DFT results

a-InGaZnO4 at a low density of 5.24 g/cm³, 14 O atoms (those within 4 Å of the defect) at an O vacancy holding one H (charge -1; as H on metal; the missing O was bonded to 1 In, 1 Ga and 1 Zn; nearest metals In at 1.5 Å, Ga at 1.7 Å, Zn at 1.9 Å, Zn at 3.4 Å and Zn at 3.4 Å) by r2SCAN (remark: not checked against measurements; a learned potential made the glass; metals trap two of the electrons, and in HSE06 such forms are almost never as stable as charge +1; without the cell's charged background, about 0.2 eV higher per unit of positive charge) -> average defect-induced change in the initial-state O 1s binding energy of the same atoms 0.00 eV
amorphous mixed oxide of indium, gallium and zinc in the atomic proportions 2:1:2, 12 O atoms (those within 4 Å of the defect) at interstitial H (charge -1; as H on metal; nearest metals In at 1.8 Å, In at 2.0 Å, In at 3.0 Å, Ga at 3.0 Å and Zn at 3.2 Å) by r2SCAN (remark: not checked against measurements; a learned potential made the glass; usually not the lowest form at this charge; without the cell's charged background, about 0.2 eV higher per unit of positive charge) -> average defect-induced change in the initial-state O 1s binding energy of the same atoms -0.21 eV
amorphous In-Ga oxide (In:Ga = 1:1), 13 O atoms (those within 4 Å of the defect) at interstitial H (charge -1; as H on metal; nearest metals Ga at 1.8 Å, In at 2.0 Å, In at 2.7 Å, In at 3.1 Å and In at 3.4 Å) by r2SCAN (remark: not checked against measurements; a learned potential made the glass; usually not the lowest form at this charge; includes a lasting rearrangement of the glass; without the cell's charged background, about 0.2 eV higher per unit of positive charge) -> average defect-induced change in the initial-state O 1s binding energy of the same atoms 0.02 eV
amorphous mixed oxide of indium, gallium and zinc in the atomic proportions 1:3:2, 13 O atoms (those within 4 Å of the defect) at an O vacancy (charge +2; the missing O was bonded to 2 In and 1 Zn; nearest metals In at 2.2 Å, In at 2.5 Å, Zn at 2.7 Å, Ga at 3.4 Å and Ga at 3.5 Å) by r2SCAN (remark: not checked against measurements; a learned potential made the glass; includes a lasting rearrangement of the glass; without the cell's charged background, about 0.2 eV higher per unit of positive charge) -> average defect-induced change in the initial-state O 1s binding energy of the same atoms 0.28 eV